We ran HSE06 on TiZrSn2P2 (space group P4mm, tetragonal) and found that its lowest optical phonon at the zone centre (negative if imaginary) is -68.74 cm⁻¹.
We ran MACE-MPA-0 (machine-learned potential) on MgCdZn2Se2S2 (space group C2, monoclinic) (under biaxial strain of -1.5% in the (001) plane) and found that its lowest optical phonon at the zone centre (negative if imaginary) is 62.58 cm⁻¹.
When lithium indium sulfide (space group P-4m2, tetragonal) is calculated with PBEsol, the lowest optical phonon at the zone centre (negative if imaginary) is 92.33 cm⁻¹, the mean electronic relative permittivity is 5.204 and the long-wavelength refractive index (mean over directions) is 2.281. When LiInS2 (Pna21) is measured, the refractive index is 2.4126 (single crystal, at 425 nm, middle principal value, as-grown).
We ran PBEsol on Sr2MnPbTe4 (space group P2/m, monoclinic) (keeping the Sr2CaPbTe4 lattice) and found that its lowest optical phonon at the zone centre (negative if imaginary) is 19.22 cm⁻¹.
We ran r2SCAN+D3(BJ)-ATM on MgCd2Se3 (space group P3m1) and found that its lowest optical phonon at the zone centre (negative if imaginary) is 22.57 cm⁻¹, its mean electronic relative permittivity is 5.610 and its long-wavelength refractive index (mean over directions) is 2.369.
We ran optB88-vdW on Li2Ba2SbBi (space group P-6m2, hexagonal) and found that its lowest optical phonon at the zone centre (negative if imaginary) is 62.32 cm⁻¹.
We ran PET-OMat-S (machine-learned potential) on CaIrPtO6 (space group P312) and found that its lowest optical phonon at the zone centre (negative if imaginary) is 158.7 cm⁻¹.
We ran r2SCAN on MgBeSn2P2As2 (space group P1, triclinic) and found that its lowest optical phonon at the zone centre (negative if imaginary) is 82.76 cm⁻¹.
When Ni2CuAl (space group I4/mmm, tetragonal) (under biaxial strain of +0.5% in the (001) plane) is calculated with r2SCAN, the lowest optical phonon at the zone centre (negative if imaginary) is 197.9 cm⁻¹.
When Ti3Co2Cu (space group P4/mmm, tetragonal) (under biaxial strain of +1.5% in the (001) plane) is calculated with EAM (force field), the lowest optical phonon at the zone centre (negative if imaginary) is 128.6 cm⁻¹.
We ran PET-OMat-S (machine-learned potential) on Sc2TiGaC (space group P4/mmm, tetragonal) and found that its lowest optical phonon at the zone centre (negative if imaginary) is 125.7 cm⁻¹.
When Hg2GeTe4 (space group I-4, tetragonal) is calculated with r2SCAN, the lowest optical phonon at the zone centre (negative if imaginary) is 32.32 cm⁻¹.
We ran PBEsol on SrAc2S2H4 (space group I4/mmm) and found that its lowest optical phonon at the zone centre (negative if imaginary) is 58.14 cm⁻¹, its mean electronic relative permittivity is 5.948 and its long-wavelength refractive index (mean over directions) is 2.439.
We ran HSE06 on Mg2ZrN2 (space group P-3m1, trigonal) (-3% strain along the [0001] axis, no transverse cell relaxation) and found that its lowest optical phonon at the zone centre (negative if imaginary) is 172.6 cm⁻¹.
When Fe3Ag3O4 (space group R-3m, rhombohedral) (keeping the Ag3Au3O4 lattice) is calculated with PBEsol, the lowest optical phonon at the zone centre (negative if imaginary) is 36.90 cm⁻¹.
When aluminium phosphide (space group P42/mnm, tetragonal) is calculated with GFN1-xTB (tight binding), the lowest optical phonon at the zone centre (negative if imaginary) is 46.27 cm⁻¹.
We ran PET-OMat-S (machine-learned potential) on Y4Ru3In (space group P4/mmm, tetragonal) and found that its lowest optical phonon at the zone centre (negative if imaginary) is 70.15 cm⁻¹.
We ran r2SCAN on OsGa2 (space group I4/mmm) and found that its lowest optical phonon at the zone centre (negative if imaginary) is 156.4 cm⁻¹.
We ran HSE06 on LuMgNO (space group P4/mmm) and found that its lowest optical phonon at the zone centre (negative if imaginary) is 101.5 cm⁻¹.
We ran r2SCAN on wurtzite cadmium selenide and found that its lowest optical phonon at the zone centre (negative if imaginary) is 33.96 cm⁻¹.
We ran HSE06 on magnesium metagermanate ilmenite (under biaxial strain of -3% in the (10-10) plane) and found that its lowest optical phonon at the zone centre (negative if imaginary) is 213.9 cm⁻¹.
When Cd4HgS3Te2 (space group R3m, rhombohedral) (+2.25% [11-20]/[1-100] shear strain) is calculated with r2SCAN, the lowest optical phonon at the zone centre (negative if imaginary) is 19.67 cm⁻¹.
When TlScF6 (space group R-3, rhombohedral) is calculated with PBEsol (remark: doubtful: two programs disagree under PBEsol), the lowest optical phonon at the zone centre (negative if imaginary) is 79.35 cm⁻¹.
When Sr2LuWO6 (space group C2/m, monoclinic) (+4.5% [100]/[010] shear strain) is calculated with r2SCAN, the lowest optical phonon at the zone centre (negative if imaginary) is 47.94 cm⁻¹.